First-principles data

Mg2Ir5InB2 (P4/mbm); r²SCAN; n(B 2p) per atom summed over filled states 2.6; B 2p-band center vs. E_F (occupied states) -5.20 eV
AgAu5Zn (P4/mmm); r²SCAN; Im ε_inter at ħω = 3 eV 5.5; Im ε_inter at ħω = 5 eV 4.5
Ca3PtAu2 (Cmmm); r²SCAN; free-carrier plasma frequency 5.65 eV; Fermi velocity v_F (rms) 6.95 ×10⁵ m/s; ρ_0 × λ 11.8 ×10⁻¹⁶ Ω m²; lowest plasma frequency ω_p 5.58 eV; maximum Drude plasma frequency 5.74 eV; product of bulk resistivity and mean free path (ρ_0λ) along the optimal axis 11.1 ×10⁻¹⁶ Ω m²
ScRu3B4 (Cmcm); r²SCAN; spectral reflectance R(λ) at 450 nm 49 %; spectral reflectance R(λ) at 550 nm 51 %; spectral reflectance R(λ) at 633 nm 52 %; spectral reflectance R(λ) at 650 nm 52 %
BaAu3In3 (Pmmn); r²SCAN; n(Ba 5p) per atom summed over filled states 6.0; Ba 5p-band center vs. E_F (occupied states) -13.78 eV; n(Au 5d) per atom summed over filled states 9.7; Au 5d-band center vs. E_F (occupied states) -4.73 eV; n(In 5s) per atom summed over filled states 1.3; In 5s-band center vs. E_F (occupied states) -5.39 eV
CaErInCl6 (P-31c); r2SCAN+rVV10 shifted to the HSE06 gap (remark: 4f levels left out); energy at which direct absorption first reaches 1 per micrometre 4.74 eV; calculated absorption onset relative to the band gap 0.20 eV; energy at which direct absorption first reaches 10 per micrometre 4.84 eV; α at 589 nm (direct transitions only) 0.00 per μm; ideal solar cell efficiency for a 0.5 μm thick absorber with direct absorption only 0.0 %
C6H8N2NiO4S (Cmcm); r2SCAN+rVV10; mean Bader basin volume V_Bader of N 12.0 Å³; mean Bader basin volume V_Bader of H 4.3 Å³; mean Bader basin volume V_Bader of Ni 9.4 Å³; mean Bader basin volume V_Bader of C 9.8 Å³; mean Bader basin volume V_Bader of O 14.0 Å³; mean Bader basin volume V_Bader of S 3.5 Å³
BiInS2 (P2); r2SCAN+rVV10; Bi 6s PDOS at E_F (states/eV/Bi atom) 0.016; Bi 6p PDOS at E_F (states/eV/Bi atom) 0.40; In 5s PDOS at E_F (states/eV/In atom) 0.009; In 5p PDOS at E_F (states/eV/In atom) 0.008; S 3p PDOS at E_F (states/eV/S atom) 0.032